DFT results

When FeMgLiO$_{3}$ (Imm2) is calculated with r2SCAN+U, the formation energy per atom is -2.31 eV atom⁻¹.

We ran r2SCAN+rVV10 on MnK$_{2}$Br$_{6}$ (Fm$\bar{3}$m) and found that its volume per atom is 29.0 Å³ per atom.

When CdLiCsTe$_{2}$ (I$\bar{4}$m2) is calculated with r2SCAN+rVV10, the magnetic moment per atom is 0.00 Bohr magnetons per atom.

When Ir$_{2}$BeZnSr$_{4}$O$_{12}$ (P$\bar{1}$) is calculated with r2SCAN, the magnetic moment per atom is 0.00 Bohr magnetons per atom.